DFT results

1. GeSe4Ta [P-6m2]: r2SCAN+rVV10 mean atomic volume 23 Å^3/atom
2. O5RuV [P4/nmm]: r2SCAN+rVV10 mean atomic volume 13 Å^3/atom
3. AgGaSiO5 [Pmma]: r2SCAN mean atomic volume 13 Å^3/atom
4. O3ReSr [Cmc21]: r2SCAN mean atomic volume 13 Å^3/atom
5. Ge2Se5 [C2]: r2SCAN+rVV10 mean atomic volume 27 Å^3/atom
6. ZnGa2HfS6 [P-3m1]: r2SCAN+rVV10 mean atomic volume 21 Å^3/atom
7. BeO3Zn2 [P21]: r2SCAN mean atomic volume 10 Å^3/atom
8. CaLaNi10 [P6/mmm]: r2SCAN mean atomic volume 14 Å^3/atom